Simulation summary

We ran HSE06 on r²SCAN geometries on a Ga atom (bonded to 5 O; to 4 O without the defect; 2.37 Å from the defect) at interstitial H (charge -1; as a hydroxyl; nearest metals Zn at 2.4 Å, Ga at 2.4 Å, Zn at 2.4 Å, Zn at 2.6 Å and Ga at 3.2 Å) in amorphous gallium zinc oxide with an atomic Ga:Zn ratio of 1:1 (remark: such values missed their lab check; a learned potential made the glass; metals trap two of the electrons; includes a lasting rearrangement of the glass) and found that its ⁷¹Ga QCC (C_Q) is -26.6 MHz.
When the gas-phase dissociative ionization e⁻ + W(CO)4(NMe3) → W(CO)3(NMe3)⁺ + CO + 2 e⁻ is calculated with PBE0-D3(BJ)//ωB97X-D3(BJ) (remark: not checked against measurements), the thermodynamic threshold energy at 0 K is 8.79 eV.
We ran r2SCAN on polar orthorhombic (Pca21) Hf0.5Zr0.5O2 with Sr on 3.12% of the cation sites and Ta on 6.25% of the cation sites (stress-free, one quasi-random Zr15Hf14Ta2SrO64 cell, single domain, axis 1 the long one and 3 along the polarization as counted from fluorite) (remark: not checked against measurements) and found that its d33 is -1.7 pm/V, its d31 is -4.6 pm/V, its d32 is -2.2 pm/V, its d15 is -3.3 pm/V, its d24 is 8.6 pm/V and its thin-film piezoelectric coefficient d33,f along c, substrate-clamped is -3.65 pm/V.
When an O atom (bonded to 1 In and 3 Zn; 3.30 Å from the defect) at an O vacancy with one H 2.4 Å away (charge -1; as H on metal; the missing O was bonded to 1 In and 2 Zn; the metals nearest to the vacant site are Zn at 1.5 Å, Zn at 1.6 Å, In at 2.4 Å, Zn at 2.8 Å and Zn at 2.9 Å) in amorphous In-Ga-Zn oxide (In:Ga:Zn = 5:1:6) is calculated with LAK on r²SCAN geometries (remark: such values missed their lab check; a learned potential made the glass; it may ionize in a larger cell; metals trap two of the electrons, and in HSE06 such forms are almost never as stable as charge +1), the ¹⁷O quadrupole coupling constant (C_Q) is 1.59 MHz.
When an In atom (bonded to 6 O; 3.01 Å from the defect) at interstitial H (charge +1; as a hydroxyl; nearest metals Ga at 2.4 Å, In at 2.8 Å, Ga at 2.8 Å, In at 3.0 Å and Ga at 3.1 Å) in amorphous indium gallium oxide with an atomic In:Ga ratio of 1:2 is calculated with r2SCAN (remark: such values missed their lab check, which had only other elements; a learned potential made the glass), the QCC C_Q for In-115 is -339 MHz and the electric field gradient asymmetry parameter is 0.09.
We ran ωB97M-V//r²SCAN+rVV10 on the ligand transfer F* + SiCl2(CH3)2 → Cl* + SiFCl(CH3)2, which hands Cl to the added Ga atom (originally bonded to 6 F) on GaF3(01-12) with one added GaF3 unit (2.01 nm² cell) (remark: r2SCAN+rVV10 missed its lab check on barriers; a bond has opened before the start, over an unknown barrier; a higher saddle may lie on the way; a more strongly bound state lies off this path; includes a rearrangement after desorption; the barrier may be largely the molecule's release from another site) and found that its effective barrier including desorption, defined as the largest rise from any state to a later state is 1.22 eV.
When a Mo atom (bonded to O and 4 Cl, and to O of the surface) of intact adsorbed MoOCl4 on hydroxylated anatase TiO2(001) surface (4.7 terminal OH/nm²) (coverage 0.78 × 10¹⁴ cm⁻²) is calculated with r²SCAN ΔSCF on r²SCAN+rVV10 geometries (remark: its lab check passed, but had no case like this; the real surface's full reconstruction is left out; its calibration, in a metal, may not carry over; less sure, as electrons probably drifted into a level that the hole pulls down; functionals disagree widely; less sure for a transition metal in a compound), the Mo 3d5/2 core ionization energy (relative to the vacuum level of the surface with no adsorbate, calibrated using one experimental peak) is 238.78 eV.
We ran DD-RSH-CAM on carbon in an interstitial position in zinc telluride (F-43m) (remark: a lower state may be missing; spin-orbit coupling matters here, and is left out; this method missed its lab check) and found that its (−2/−1) charge transition level above the VBM is 1.86 eV and its (−2/−1) charge transition level below the CBM is 0.95 eV.